DFT results

compound	system	method	remark	E_vac(P+ face) − E_vac(P− face) [eV]
unsupported 8-cation-layer (011) slab cleaved from ferroelectric o-ZrO₂ (Pca21)	polar c axis, OH⁻ groups added to the positive face and H⁺ ions to the negative face, 1 of each per 38 Å² surface cell	LDA on r²SCAN+rVV10 geometries	not checked against measurements; sensitive to the arrangement of H	0.96
unsupported 2-cation-layer (100) slab cleaved from ferroelectric o-Hf₀.₅Zr₀.₅O₂ (Pca21)	c-axis polarization, alternating hafnium and zirconium planes, H₂O uptake of 2 per 26 Å² per side	r²SCAN on r²SCAN+rVV10 geometries	not checked against measurements; sensitive to the arrangement of H	-0.17
unsupported 8-cation-layer (101) slab cleaved from ferroelectric o-HfO₂ (Pca21)	polar c axis, -1.5% in-plane biaxial strain, 1 OH⁻ on the P+ face and 1 H⁺ on the P− face per 35 Å²	HSE06 on r²SCAN+rVV10 geometries	not checked against measurements; sensitive to the arrangement of H	0.20